Calculated properties

compound & functional & remark & ΔE_seg (reference: same defect in bulk WSi2, negative = segregation favored) [eV] \\
\hline
diffusion of the Si vacancy along the (114)[1-10] symmetric tilt grain boundary in C11b WSi2 & DFT-PBEsol & not checked against measurements & -1.70 \\